compound  space group  system  functional  result
WMoS2Se2  P-6m2  +3% biaxial strain in the (0001) plane, other dimensions held  PET-OMat-S+D3(BJ) (machine-learned potential)  frequency of the lowest Γ-point optical mode (negative values denote imaginary frequencies) 24.09 cm⁻¹
ordered Sc0.5In0.5N  R-3m, rhombohedral  -  PBE  frequency of the lowest Γ-point optical mode (negative values denote imaginary frequencies) 97.44 cm⁻¹
WSeTe  -  sheet  PBE  frequency of the lowest Γ-point optical mode (negative values denote imaginary frequencies) 136.0 cm⁻¹
InBNP  P3m1, trigonal  -  r2SCAN  frequency of the lowest Γ-point optical mode (negative values denote imaginary frequencies) 134.7 cm⁻¹
ordered Sn0.5Si0.5O2  Imm2, orthorhombic  -  rigid-ion Morse (force field)  frequency of the lowest Γ-point optical mode (negative values denote imaginary frequencies) 29.38 cm⁻¹
NiCoBa2Te4  P4mm, tetragonal  -  SevenNet-l3i5 (machine-learned potential)  frequency of the lowest Γ-point optical mode (negative values denote imaginary frequencies) 24.35 cm⁻¹
WMoSe2Te2  P3m1  +2.25% biaxial strain in the (0001) plane  rVV10  frequency of the lowest Γ-point optical mode (negative values denote imaginary frequencies) 13.85 cm⁻¹
GeF4  I4/mmm, tetragonal  -  PBE+D3(BJ)  frequency of the lowest Γ-point optical mode (negative values denote imaginary frequencies) 119.9 cm⁻¹; average high-frequency dielectric constant 2.311; n∞ (orientational average) 1.520; refractive index difference ne − no -0.035